Calculated properties

A pair made of a Si substitutional on Hf and an O-site vacancy in polar orthorhombic hafnia (Pca21, orthorhombic) (charge -1, spin 1/2, on the O site with 3 Hf at a mean 2.10 Å, about C1 symmetry, nucleus: O with 1 Si at 1.74 Å and 2 Hf at 2.07 to 2.20 Å, 1.74 Å from the atom with the most spin) was studied in HSE06 (remark: the electron may be partly the host's own), where its p-projected spin magnetization within the atom's PAW sphere equals 0.016 electrons.
Within HSE06, a pair made of a S substitutional on O and Na in an interstitial position in low quartz (silicon dioxide) (charge 0, spin 1/2, about C1 symmetry, nucleus: O with 2 Si at 1.61 Å, 3.63 Å from the atom with the most spin) is found to have a p-projected spin magnetization within the atom's PAW sphere of 0.005 electrons.
A Fe substitutional on Mg in magnesia (charge 0, spin 2, about C2h symmetry, nucleus: O with 5 Mg at 2.06 to 2.10 Å and 1 Fe at 2.15 Å, 2.15 Å from the atom with the most spin, mean of 4 alike) was studied in HSE06, where its p-projected spin magnetization within the atom's PAW sphere equals 0.034 electrons.
Within HSE06, a pair made of a Mg substitutional on Al and a Mg substitutional on Al in corundum (aluminum oxide) (charge 0, spin 1, about Ci symmetry, nucleus: O with 3 Al at 1.82 to 1.94 Å and 1 Mg at 1.94 Å, 2.86 Å from the atom with the most spin, mean of 2 alike) is found to have a p-projected spin magnetization within the atom's PAW sphere of 0.028 electrons.
Within HSE06, a pair made of a La substitutional on Zr and a W substitutional on Hf in HZO (Pc, monoclinic) (polar orthorhombic phase, Hf and Zr in alternate (001) planes, charge -1, spin 1, about C1 symmetry, nucleus: O with 1 W at 2.06 Å, 1 Hf at 2.15 Å and 1 Zr at 2.17 Å, 2.06 Å from the atom with the most spin) is found to have a p-projected spin magnetization within the atom's PAW sphere of 0.015 electrons.
Within HSE06, Al on Zr's site next to a vacancy of O in monoclinic ZrO2 (P21/c) (charge 0, spin 1/2, on the O site with 3 Zr at a mean 2.09 Å, about C1 symmetry, nucleus: O with 1 Al at 1.85 Å and 2 Zr at 2.05 to 2.17 Å, 4.1 Å from the atom with the most spin) is found to have a p-projected spin magnetization within the atom's PAW sphere of 0.005 electrons.
Within HSE06, C on O's site next to interstitial Li in beta-Ga2O3 (C2/m) (charge 0, spin 1/2, on the O site with 4 Ga at a mean 2.01 Å, about C1 symmetry, nucleus: O with 4 Ga at 1.87 to 2.12 Å, 3.09 Å from the atom with the most spin) (remark: this charge is never the stable one) is found to have a p-projected spin magnetization within the atom's PAW sphere of 0.031 electrons.
A pair made of a F substitutional on O and antisite O on the N sublattice in sinoite (disilicon dinitride oxide) (charge +1, spin 1/2, about C1 symmetry, nucleus: O with 3 Si at 1.72 to 1.86 Å, part of the defect, 1.86 Å from the atom with the most spin) was studied in HSE06 (remark: this charge is never the stable one), where its p-projected spin magnetization within the atom's PAW sphere equals 0.060 electrons.
Mg on Ti's site next to a vacancy of O in rutile TiO2 (P42/mnm) (charge +1, spin 1/2, about C1 symmetry, nucleus: O with 3 Ti at 1.93 to 2.14 Å, 2.58 Å from the atom with the most spin) was studied in HSE06 (remark: this charge is never the stable one), where its p-projected spin magnetization within the atom's PAW sphere equals 0.052 electrons.
Within HSE06, a pair made of a Ge substitutional on Al and a Zn substitutional on Al in aluminum nitride (charge -1, spin 1/2, about C1 symmetry, nucleus: N with 3 Al at 1.87 to 1.89 Å and 1 Ge at 1.99 Å, 1.99 Å from the atom with the most spin) (remark: this charge is never the stable one) is found to have a p-projected spin magnetization within the atom's PAW sphere of 0.086 electrons.